BaCd2P2 (P-3m1) by r²SCAN -> ratio of r2SCAN's gap to the mean electron mass 5.8 eV/mₑ
barium calcium cadmium phosphide BaCa2Cd6P6 (P-31m) by r²SCAN -> ratio of r2SCAN's gap to the mean electron mass 8.1 eV/mₑ